Task: estimate the PBEsol result for Be-doped rock-salt MgO (1 Be replacing Mg in 16 formula units) ((001) film at -2% biaxial strain, space group Cm) (remark: not checked against measurements).
Answer: strain energy relative to the unstrained cell 14.5 meV per formula unit and average in-plane stress σ_avg (> 0 for tension) -6.6 GPa

Task: estimate the r2SCAN+rVV10 result for antipolar orthorhombic (Pbca) HfO2 (clamped to the polar phase's (001) plane at -1% biaxial strain, in its own lowest orientation) (remark: not checked against measurements).
Answer: shortest cell edge in the pseudocubic setting 4.968 Å, intermediate edge length of the pseudocubic cell 5.070 Å and longest edge of the pseudocubic cell 5.179 Å

Task: estimate the ωB97X-D3(BJ) result for the gas-phase ligand exchange SiH2Cl2 + Al(N(CH3)2)3 → SiHCl2N(CH3)2 + AlH(N(CH3)2)2.
Answer: ΔSTS (298 K, 1 bar, singlet, step 1 of 2, vs. separated reactants) -192.7 J/(mol K) and zero-point energy contribution to the transition-state enthalpy relative to the separated reactants (singlet pathway, step 1 of 2) 9.7 kJ/mol

Task: estimate the r2SCAN-D4//ωB97X-D3(BJ) result for the gas-phase ion-pair formation e⁻ + ZrCl3(OSiMe3) → ZrCl3⁻ + OSiMe3⁺ (rearranged) + e⁻ (remark: not checked against measurements; a ground state's spin is unsure).
Answer: thermodynamic energy threshold E_thr at 0 K 10.49 eV

Task: estimate the PBE0-D3(BJ) result for the gas-phase reaction ZnHPh → Zn + C6H6 (remark: not checked against measurements).
Answer: single-step enthalpy barrier at 298 K 325.1 kJ/mol and entropy of activation at 298 K and 1 bar (one step) 29 J/(mol K)

Task: estimate the r2SCAN ΔSCF on r2SCAN+rVV10 geometries result for a surface Si atom (bonded to Si and Ge, and to 2 F of the adsorbate; level with the adsorbate-free surface's top heavy atom) beside reacted SF6 (split into F4S (with no bond to the surface) and 2 × F (on Si)) on Si₀.₅Ge₀.₅(100)(2×1) surface with one hydrogen atom bonded to each end of every dimer (coverage 0.82 per nm²) (remark: its lab check passed, but had no case like this; one random arrangement of the alloy; other products may be lower).
Answer: Si 2p3/2 core ionization energy (relative to the vacuum level of the surface with no adsorbate, calibrated using one experimental peak) 106.22 eV, ΔEB(Si 2p3/2) relative to the substrate line 2.26 eV, initial-state contribution to the Si 2p3/2 core-level shift relative to the substrate peak 1.38 eV and ΔBE_final(Si 2p3/2) vs. substrate peak 0.88 eV

Q: What does rev-vdW-DF2 give for the reaction Si3H8* + Cl* → SiH3SiH2SiH2* + HCl* on Ni/Si-terminated NiSi(010) (axes b < a < c)?
A: The stretched Si-H bond length in the TS geometry (bond breaking) is 1.74 Å, the r(H···Cl) of the newly forming bond in the transition structure is 1.74 Å, the magnitude of the imaginary frequency at the transition state in the rigid-slab approximation is 731 cm⁻¹, the q_Bader(ads) at the TS is -0.21 e and the zero-point vibrational energy correction to the forward reaction barrier is -0.11 eV.

Q: What does r2SCAN-D4//ωB97X-D3(BJ) give for the gas-phase dissociative ionization e⁻ + As(OEt)2 → As(OEt)⁺ + OEt + 2 e⁻ (remark: not checked against measurements; a structure keeps a stray imaginary mode)?
A: The thermodynamic energy threshold E_thr at 0 K is 10.72 eV.

Q: What does ωB97X-D3(BJ) give for gaseous SiMe(OH)⁻ (doublet, anion of: hydroxo(methyl)silicon) (remark: more diffuse functions might bind the anion more; the ion is at best metastable)?
A: The Si partial atomic charge (Hirshfeld) is -0.42 e, the sum of Hirshfeld atomic charges over the CH3 ligand is -0.30 e, the net Hirshfeld charge of the hydroxide ligand is -0.28 e, the integrated spin density on the Si atom (Hirshfeld partitioning) is 0.82, the Hirshfeld spin population on the methyl ligand is 0.10 and the OH ligand Hirshfeld spin population is 0.08.

Q: What does PBEsol on r2SCAN+rVV10 geometries give for a short-circuited SrVO₃/BaTiO₃/SrVO₃ (001) capacitor with a tetragonal P4mm film and SrO-terminated electrodes (17 cation planes thick, ending in TiO2, cubic perovskite SrVO3 strained to fit the film, abrupt single-domain model) (remark: not checked against measurements; sensitive to spin; carriers spilled into the film in r2SCAN+rVV10, so barriers and fields reflect a pinned band edge, not the interface)?
A: The Ez in the film (+z along the out-of-plane polarization) is -1.7 MV/cm.

Q: What does HSE06 give for V_Si-S_Si in diamond cubic elemental silicon in Fd3̄m (charge +1, spin 1/2, about Cs symmetry, nucleus: Si with 4 Si at 2.35 to 2.36 Å, 3.83 Å from the atom with the most spin, mean of 2 alike) (remark: the isotropic part lacks core polarization)?
A: The smallest-magnitude principal value of the ²⁹Si hyperfine tensor is -22.3 MHz, the intermediate-magnitude principal value of the ²⁹Si hyperfine tensor is -23.2 MHz and the ²⁹Si HF tensor principal value Aii (largest in magnitude) is -37.3 MHz.

Q: What does r²SCAN give for the Clᵢ defect in diamond (carbon) (charge +1)?
A: The chlorine–carbon distance for the 2 closest carbon neighbors is 1.51 Å, the Cl–C stretching force constant for the 2 nearest C neighbors is 54.0 eV/Å², the Cl–C distance (3rd to 4th nearest C atoms) is 1.89 Å and the spring constant for stretching between chlorine and the 3rd to 4th closest carbon atoms is 14.3 eV/Å².

Q: What does ωB97M-V/SMD//B3LYP-D4 with no outer waters and a literature proton hydration energy give for the dissociation of aqueous [NbOF₂(OH)(H₂O)₂] into H⁺ and [NbOF₂(OH)₂(H₂O)]⁻ (remark: this method missed its lab check; the method's mean absolute error on like measurements is 4.1 log units)?
A: The ionisation constant pKa at 25 °C is 2.5 and the ΔrG° at 25 °C is 14.2 kJ/mol.

Q: What does r²SCAN give for an interstitial La atom in organosilicate glass (SiCOH) with one methyl per three Si atoms (charge +2, mean over cells' lowest sites) (remark: the glass is a bond-switching model)?
A: The net atomic charge of La from Bader analysis is 2.08 e and the spin moment of the whole cell (N↑ − N↓) is 1 μB.

Q: What does CCSD(T)//ωB97X-D3(BJ) give for gaseous RhOF2 (name: difluorooxorhodium) (remark: not checked against measurements)?
A: The VIE is 11.59 eV, the vertical electron affinity (VEA) is 2.43 eV and the EA (adiabatic) is 3.14 eV.

Task: estimate the HSE06 result for (O₂)_i in a-InZnO (In:Zn = 2:1) (at a site beside a void where it rests at charge 0 as a triplet O2 molecule, with O bonded to no metal, and O bonded to Zn at 2.27 Å, Zn at 2.45 Å) (remark: a learned potential made the glass; not checked against measurements, and a related check on crystals missed; one site in one model).
Answer: transition level ε(0/-2) measured down from the CBM 0.27 eV, transition level ε(0/-1) measured down from the CBM 0.29 eV and transition level ε(-1/-2) measured down from the CBM 0.25 eV